DFT results

At the r2SCAN level, molybdenum-site rhenium (ReMo) in Mo$_3$Si in Pm$\bar{3}$n shows a Bader charge on Re of -0.55 e, a local magnetic moment on Re of 0 μ_B, a relaxation volume ΔV$_{rel}$ of -0.8 Å^3, a shortest Re-Mo interatomic distance of 2.46 Å and a shortest Re-Si interatomic distance of 2.72 Å. According to r2SCAN, diffusion of interstitial rhenium in Pd$_2$Si in P$\bar{6}$2m has a QTAIM charge of Re in the ground-state configuration of -0.36 e, a m_Re, lowest-energy state of 0 μ_B, a ΔV$_{rel}$ (ground state) of 19.3 Å^3, a shortest Re-Si distance in the lowest-energy state of 2.39 Å and a shortest Re-Pd distance in the lowest-energy state of 2.87 Å.